Simulation summary

the barium bismuth fluoride Ba₅Bi₃F [I4/mcm, #140] (at 300 K) was studied in r²SCAN+rVV10, where its phonon thermal conductivity in the a direction inside one 100 nm grain equals 0.42 W/mK, its single-grain lattice thermal conductivity κl (b axis, 100 nm grain) equals 0.42 W/mK and its lattice contribution to the thermal conductivity along c within one grain of size 100 nm equals 0.40 W/mK.
Within r²SCAN+rVV10, the rubidium iron sulfide RbFeS₂ [C2/c, #15] (at 600 K) is found to have a phonon thermal conductivity in the a direction inside one 100 nm grain of 0.69 W/mK, a single-grain lattice thermal conductivity κl (b axis, 100 nm grain) of 0.41 W/mK and a lattice contribution to the thermal conductivity along c within one grain of size 100 nm of 1.9 W/mK.